First-principles data

Within r2SCAN meta-GGA, the 197Au Mössbauer effect in cubic intermetallic MnAgAuZn in F-43m is found to have an Au quadrupole splitting of 0.00 mm/s.
hexagonal intermetallic Pd2Zn3In in P6/mmm was studied in r2SCAN meta-GGA, where its L* equals 77, its a* (CIELAB colour) equals -1, its CIELAB b* equals -5 and its CIE 1976 a,b chroma equals 5.